DFT results

Ho₂Hg₃Pb₃ (Pmmm, orthorhombic); r2SCAN; ΔHf: -0.39 eV/atom
Ba₃BiBr₂ (Immm, orthorhombic); r2SCAN+rVV10; ΔHf: -1.78 eV/atom
Cu₂MgSiSeS₃(010) surface (Pmn2₁, orthorhombic); r2SCAN+rVV10; surface energy per unit area: 0.41 J m⁻²
Cs₂Cu₂ZrS₄ (C222, orthorhombic); r2SCAN+rVV10; crystal density: 4.45 g/cm^3; E_hull (compound itself excluded from the hull): 44 meV/atom; cohesive energy Ec: 4.39 eV/atom
SrCoRuO5 (C2/c); HSE06 with spin-orbit coupling where it matters, averaged at 300 K, over all directions (remark: without spin-orbit coupling); average hole effective mass (HSE06): 2.16 mₑ
In₂GeTe (I4̄2d, tetragonal); r2SCAN+rVV10; r2SCAN-BTE phonon thermal conductivity at 300 K, maximised over all directions: 5.66 W m-1 K-1
Ni₂Zn₂Ge (P3̄m1, trigonal); r2SCAN, from the optical spectrum; Drude plasma frequency: 6.16 eV
Mg2HgSe3 (Cc), temperature: 300; HSE06; largest principal value of the lattice thermal conductivity tensor at 300 K (HSE06, phonon BTE): 2.10 W m-1 K-1; mean lattice contribution to the thermal conductivity at 300 K with all elements monoisotopic (Boltzmann equation, HSE06): 1.87 W m-1 K-1; 4ph share of the total scattering rate of heat-carrying phonons at 300 K (HSE06 phonon BTE): 22.9 %; phonon mean free path at 50% cumulative lattice thermal conductivity at 300 K (BTE, HSE06): 85.2 nm; a-axis lattice thermal conductivity at 300 K (BTE, HSE06): 1.96 W m-1 K-1; lattice contribution to the thermal conductivity along b at 300 K (Boltzmann transport, HSE06 hybrid functional): 1.58 W m-1 K-1
LiSmMo₂O₈ (P2/c, monoclinic); r2SCAN; r2SCAN-BTE phonon thermal conductivity at 300 K, maximised over all directions: 1.48 W m-1 K-1
orthorhombic SrCuO₂; r2SCAN; bulk modulus B0: 101 GPa
GeV3O9 (Cc); r2SCAN+U; shear modulus μ: 32 GPa; Young's modulus E: 80 GPa
Ba₃CaPd (Cm, monoclinic); BEEF-vdW; ΔHf: -0.29 eV/atom
Cs₂TeS₂ (Cmc2₁, orthorhombic); r2SCAN+rVV10; shear modulus μ: 10 GPa; Young's modulus E: 26 GPa
BaSnSb2 (Pnma); r2SCAN+rVV10, with independent particles; 193 nm k value of the film: 1.93; n (film, λ = 193 nm): 0.83
chalcopyrite LiInSe2 (I-42d); r2SCAN; total magnetic moment per atom: 0.00 μ_B/atom
ZnBeS2 (R3m); HSE06+D3; ΔHf: -1.03 eV/atom